Calculated properties

Crystal; Symmetry; Case; Functional; Remark; Result
TiSi2; Fddd; random distribution of B on the Si sublattice, Si-site fraction 4%, overall site fraction 2.9/100; DFT (PBEsol); -; "typical distance from B to the nearest B 4.86 Å; typical distance from B to the nearest Ti 2.45 Å; typical distance from B to the nearest Si 2.31 Å; typical distance from Ti to the nearest Ti 3.15 Å; typical distance from Ti to the nearest Si 2.52 Å; typical distance from Si to the nearest Si 2.51 Å"
Rh_i in amorphous Ni50Zr50; -; starting positions at the largest voids, after relaxation, mean over sites; PBEsol on r²SCAN geometries; "not checked against measurements; a learned potential made the glass"; "solution energy (against bulk Rh) -0.99 eV; solution energy at the easiest hop's saddle (against bulk Rh) -0.10 eV"
one Li atom on free-standing pristine monolayer 1H-WSe2, at 4% biaxial tension; -; -; HSE06+rVV10 on r²SCAN+rVV10 geometries; not checked against measurements; barrier to pass through the sheet from where it lands 2.24 eV
gas-phase reaction [BiBr3]2 → 2 BiBr3; -; -; PBE0-D3(BJ); not checked against measurements; "dissociation enthalpy at 298 K 48.6 kJ/mol; reaction entropy at 298 K and 1 bar 168 J/(mol K)"
reaction of Si(NHSiH3)2F-NHSiH3 (SiN cluster model) with liquid water to break the Si-N bond; -; alternative associative route rather than the lowest found, in neat water with 3 additional explicit waters; DLPNO-CCSD(T)/CBS//B3LYP-D4 plus ωB97M-V/SMD solvation; "this method missed its lab check; ωB97M-V's Si-N barriers are far below those from measured etch rates"; Gibbs energy barrier at 25 °C (largest rise from the reactants or any minimum reached first) 82.0 kJ/mol
amorphous InGaZnO4 quenched at 270 K/ps; -; "O atom (bonded to 1 In, 1 Ga and 2 Zn; 3.71 Å from the defect) at interstitial H (charge -1; as a hydroxyl; nearest metals Ga at 2.3 Å, Ga at 2.6 Å, In at 2.9 Å, Ga at 2.9 Å and Zn at 3.0 Å)"; DFT (r2SCAN); "such values missed their lab check; a learned potential made the glass; metals trap two of the electrons, and in HSE06 such forms are almost never as stable as charge +1; includes a lasting rearrangement of the glass"; "quadrupole coupling C_Q of ¹⁷O 3.28 MHz; field-gradient asymmetry η 0.52"
gaseous AlMe2(SiCl3); -; name: dimethyl(trichlorosilyl)aluminium; binary-encounter-Bethe (BEB) theory on Hartree-Fock orbitals with an ωB97M-V threshold; not checked against measurements; "total electron-impact ionization cross section at 70 eV 20.6 Å²; total electron-impact ionization cross section at 100 eV 19.7 Å²; total electron-impact ionization cross section at 200 eV 15.1 Å²; total electron-impact ionization cross section at 500 eV 8.59 Å²; total electron-impact ionization cross section at 1000 eV 5.14 Å²"
zinc-blende InP; F-43m; S_P, +1 charge state, 1 × 10²⁰ defects per cm³, excluding phonon scattering by free carriers; r²SCAN + T-matrix and Boltzmann transport; "this method missed its lab check on dopants that give free carriers; the defect's scattering is probably a little low"; lattice thermal conductivity at 300 K (with only the defect's force-constant change) 45.7 W/(m K)
3C-SiC; -; Bi_C, charge state +1; DFT (r2SCAN); -; on-site force constant of Bi (in any direction) 27.4 eV/Å²
m-HfO2; -; La_Hf, chemical potentials referenced to the elemental phases; rev-vdW-DF2 with HSE06 band edges; not checked against measurements; "formation energy with Fermi level in mid gap 2.18 eV; most stable charge with Fermi level in mid gap -1 e"
Pt(MeCp)Me3 adsorbed on bare TiN(111), ending in Ti; -; coverage 1.08 per nm², intact; r²SCAN+rVV10; "partly dissociated, with a bond stretched by over 18%; the slab's magnetism is unchecked; the slab's magnetism is probably much exaggerated; at best metastable, as a reacted form is lower in r2SCAN+rVV10"; "deformation energy of the surface 0.22 eV; deformation energy of the adsorbate 5.75 eV; interaction energy of the deformed adsorbate and surface -8.77 eV; nonlocal dispersion term of the adsorption energy -0.76 eV"
perovskite SrHfO3 with 2 Y substituting for Hf and 1 O vacancy per 8 formula units; -; lowest-energy config. found, stress = 0, SG Pm, pseudocubic a ≤ b ≤ c, single domain, 0 K, const. strain; DFT (PBEsol); the same calculation in r2SCAN+rVV10 missed its lab check; "lowest principal static permittivity 24.8; middle principal static permittivity 27.8; highest principal static permittivity 35.5"